Calculations on an isolated slab with 6 metal-atom layers built from bulk antipolar Pbca HfO2 in the (010) orientation (indexing cell 10.0 Å × 5.2 Å × 5.0 Å, H2O uptake of 2 per 50 Å² per side) with one-shot HSE06 on r2SCAN+rVV10 orbitals and geometries (remark: not checked against measurements; sensitive to the arrangement of H; the k-mesh can miss a band edge) yield a bulk-referenced electron affinity (average of the two surfaces) of 1.79 eV.
With HSE06 on r2SCAN+rVV10 geometries, we obtain for a vacuum-separated Hf0.5Zr0.5O2 (110) slab containing 8 cation planes and constructed from the tetragonal structure (space group P42/nmc) (indices in the a, b, c = 3.6, 3.6, 5.2 Å setting, Hf/Zr alternating plane by plane, adsorbate-free) (remark: not checked against measurements; it may have no barrier to the lower form; only metastable; the k-mesh can miss a band edge) a bulk-referenced electron affinity (average of the two surfaces) of 2.75 eV.
Calculations on a free-standing (100) film of 8 cation layers cut from antipolar orthorhombic (Pbca) ZrO2 (indexed on a 10.1 × 5.3 × 5.1 Å cell, bare) with HSE06 on r2SCAN+rVV10 geometries (remark: not checked against measurements; the k-mesh can miss a band edge) yield a bulk-referenced electron affinity (average of the two surfaces) of 3.02 eV.
With one-shot HSE06 on r2SCAN+rVV10 orbitals and geometries, we obtain for anatase TiO2 (001) (bulk I41/amd, free-standing slab, 6 cation layers) (3 adsorbed HF per face in a 2×2 cell (57 Å²)) (remark: not checked against measurements; sensitive to the arrangement of H; one-shot gaps come out too wide in this compound; the k-mesh can miss a band edge) a bulk-referenced electron affinity (average of the two surfaces) of 4.44 eV.